DFT results

LAK on r2SCAN geometries predicts that a Ga atom (bonded to 4 O at 1.82 to 1.91 Å) in amorphous InGaZnO4 (cooled at 3 K/ps) (defect-free, quenched sample 1) (remark: such values missed their lab check; a learned potential made the glass) has a quadrupole interaction constant C_Q of the ⁷¹Ga nucleus of 22.6 MHz.